{"formula": "Ag4Ge2Sc3", "sg": "P31m, no. 157", "case": "neutral missing Ge atom, 27-atom cell", "xc": "r2SCAN+rVV10", "density of states within about 0.4 eV of the Fermi level [states/eV per atom]": 0.498}
{"formula": "S2Th", "sg": "Fm-3m, no. 225", "case": "neutral Th self-interstitial, 48-atom cell", "xc": "DFT-HSE06", "theoretical widest gap near the Fermi level [eV]": 1.679, "theoretical gap between filled and empty levels [eV]": 1.274}
{"formula": "AgRh2Zn3", "sg": "Cmmm, no. 65", "case": "neutral missing Zn atom (14-fold site), 24-atom cell, from the pure elements", "xc": "DFT-r2SCAN", "defect formation energy [eV]": 2.32}
{"formula": "Ba3Hf2Se8Sr", "sg": "Pm, no. 6", "xc": "DFT-r2SCAN", "remark": "doubtful", "hole mass (harmonic mean over directions) [m_e]": 1.353}
{"formula": "O8TiV3", "sg": "P1, no. 1", "case": "Al incorporated on the vanadium sublattice (site 1 of 3), 1 in 9", "xc": "DFT-PBEsol", "remark": "doubtful: it relaxed to a cell whose proportions differ from the given one's by over 8%", "density of states within about 0.4 eV of the Fermi level [states/eV per atom]": 0.380, "spin polarisation near the Fermi level [%]": 80.65, "net spin moment of the cell [μB]": 7, "largest spin moment on one atom [μB]": 0.841}
{"formula": "K2NaInSb2", "sg": "Cmce", "case": "Pb substituting for In, 1 in 4", "xc": "LAK", "largest spin moment on one atom [μB]": 0.091}
{"formula": "AgAuRhY", "sg": "Pmmm, no. 47", "case": "Pt incorporated on the Au sublattice, 1 in 8", "xc": "DFT-HSE06", "remark": "doubtful", "density of states within about 0.4 eV of the Fermi level [states/eV per atom]": 0.099}
{"formula": "LaCu2Au", "sg": "Cmcm", "xc": "optB86b-vdW", "density of states within about 0.4 eV of the Fermi level [states/eV per atom]": 0.544}
{"formula": "MgCdSSe", "sg": "Pmn21", "xc": "DFT (LDA)", "remark": "doubtful: it includes the strain energy of another functional's geometry", "energy of formation [eV per atom]": -0.99}
{"formula": "SrMg5In6", "case": "(010) film, about 7 Å thick ({110} on the underlying tetragonal axes), with Sn for the outermost In", "xc": "DFT-r2SCAN", "remark": "doubtful", "density of states within about 0.2 eV of the Fermi level [states/eV per atom]": 0.505}
{"formula": "BeMn4Sn7", "sg": "Immm, no. 71", "case": "middle pair", "xc": "HSE03", "density of states within about 0.4 eV of the Fermi level [states/eV per atom]": 0.447, "spin polarisation near the Fermi level [%]": -33.87, "net spin moment of the cell [μB]": 26.31, "largest spin moment on one atom [μB]": 3.663}
{"formula": "AlLa14Y", "sg": "P4/mmm, no. 123", "case": "neutral missing La atom (site 3 of 5), 32-atom cell, from the pure elements", "xc": "PET-MAD-S 1.6 (machine-learned potential)", "defect formation energy [eV]": 1.36}
{"formula": "FeMn3Ni12", "sg": "Cmmm, no. 65", "case": "neutral missing Ni atom (site 3 of 5), 32-atom cell, from the pure elements", "xc": "DFT-r2SCAN", "defect formation energy [eV]": 2.07}
{"formula": "orthorhombic BeSiN2", "sg": "Pna21", "xc": "DFT-HSE06", "theoretical smallest direct gap [eV]": 6.687}
{"formula": "(010)-oriented Al3Sr2Zn surface", "sg": "Cm, no. 8", "case": "11.7 Å film", "xc": "OFR2", "density of states within about 0.2 eV of the Fermi level [states/eV per atom]": 0.599}
{"formula": "Cd2Hg2ZnS5", "sg": "I-4m2", "case": "(100) surface, 6.1 Å film", "xc": "r2SCAN+SOC", "remark": "doubtful: it includes the strain energy of another functional's geometry", "surface energy [J/m²]": 0.42}
{"formula": "TiPd2Zn3", "sg": "P4mm", "case": "neutral Ti vacancy, 24-atom cell, from the pure elements", "xc": "DFT-r2SCAN", "defect formation energy [eV]": 1.63}
{"formula": "S4V3", "sg": "C2/m, no. 12", "xc": "MS-PBEl", "density of states within about 0.4 eV of the Fermi level [states/eV per atom]": 0.353, "spin polarisation near the Fermi level [%]": 30.83, "largest spin moment on one atom [μB]": 1.934}
{"formula": "Rh4ScZnZr2", "sg": "R-3m, no. 166", "case": "Au incorporated on the Zn sublattice, 1 in 4", "xc": "r2SCAN+rVV10+SOC", "density of states within about 0.4 eV of the Fermi level [states/eV per atom]": 0.506}
{"formula": "AgAu6Zr", "sg": "C2/m, no. 12", "case": "neutral missing Au atom (next to 2 Ag, 8 Au and 2 Zr), 32-atom cell", "xc": "optPBE-vdW", "density of states within about 0.4 eV of the Fermi level [states/eV per atom]": 0.421}
{"formula": "Bi2MnO8Pd3", "sg": "P-1, no. 2", "xc": "DFT-r2SCAN", "lattice constant a [Å]": 5.642, "lattice constant b [Å]": 5.918, "lattice constant c [Å]": 6.495}
{"formula": "CCl6SeSr6", "sg": "P4/mmm, no. 123", "xc": "DFT-r2SCAN", "theoretical gap between filled and empty levels [eV]": 0.000}
{"formula": "Co2Ga2Hf2IrRh", "sg": "P-4m2, no. 115", "xc": "OFR2", "density of states within about 0.4 eV of the Fermi level [states/eV per atom]": 0.319, "spin polarisation near the Fermi level [%]": 72.76, "largest spin moment on one atom [μB]": 1.042}
{"formula": "Cd4S3Se", "sg": "Pmn21", "case": "(010) surface, 14.4 Å film", "xc": "DFT-HSE06", "mean distance to the nearest neighbour [Å]": 2.522, "distance between the film's outermost nuclei [Å]": 12.73, "shortest distance between two atoms [Å]": 2.418}
{"formula": "Fe6GaGe", "sg": "P4/mmm", "case": "Si substituting for Ge, 1 in 4", "xc": "TASK", "density of states within about 0.4 eV of the Fermi level [states/eV per atom]": 0.527, "spin polarisation near the Fermi level [%]": -29.99, "net spin moment of the cell [μB]": 62.59, "largest spin moment on one atom [μB]": 2.749}
{"formula": "Ru3Ti5", "case": "(110)-cut slab, about 9 Å thick", "xc": "DFT-HSE06", "work function [eV]": 4.41}
{"formula": "(001)-oriented AlCoLa surface", "sg": "P2_1/c, no. 14", "case": "10.1 Å film", "xc": "DFT-r2SCAN", "mean distance to the nearest neighbour [Å]": 2.306, "distance between the film's outermost nuclei [Å]": 8.504, "shortest distance between two atoms [Å]": 2.190}
{"formula": "CoLi2MgN2", "sg": "R3m, no. 160", "xc": "DFT-r2SCAN", "remark": "not the ground state", "bulk modulus [GPa]": 119}
{"formula": "(110)-oriented AgCl6Cs2Ir surface", "sg": "Fm-3m, no. 225", "case": "10.7 Å film", "xc": "DFT-HSE06", "mean distance to the nearest neighbour [Å]": 2.617, "distance between the film's outermost nuclei [Å]": 10.59, "shortest distance between two atoms [Å]": 2.317}
{"formula": "HgSTe3Zn3", "sg": "Amm2, no. 38", "xc": "Stillinger-Weber (force field)", "lowest optical phonon at the zone centre (negative if imaginary) [cm⁻¹]": 56.84}
{"formula": "6R-CaSi2", "xc": "optB88-vdW", "density of states within about 0.4 eV of the Fermi level [states/eV per atom]": 0.176}
{"formula": "Co5Ni3Ti6Zn2", "sg": "Pm, no. 6", "xc": "DFT-PBEsol", "mean distance from Co to its 8 nearest neighbours [Å]": 2.532, "mean distance from Ni to its 8 nearest neighbours [Å]": 2.522}